Calculated properties

Formula	System	Method	Remark	E$_{ads}$ − E$_{ads}$(clean surface), positive if weaker [eV]
N$_2$ on (0001)-oriented ruthenium with a preadsorbed MeCp density of 1.9 × 10¹⁴ cm⁻²	periodic surface cell of 1.59 square nanometres	optB88-vdW//rev-vdW-DF2	the same calculation in rev-vdW-DF2 missed its lab check on clean surfaces; the clean surface's cell may differ in width	-0.10